Formula  Space group  Case  Theory  Calculated band gap [eV]
Ge$_{4}$SF$_{6}$  R3  at 3 GPa  r2SCAN+rVV10  3.07
Ta$_{3}$ZrSi$_{4}$Te$_{4}$  I4mm  -  vdW-DF-C09  0.00
NiPtZnTa  I$\bar{4}$m2  -  DFT (r2SCAN)  0.00
VSn  R-3m  on the lattice of SiSn  DFT (r2SCAN)  0.00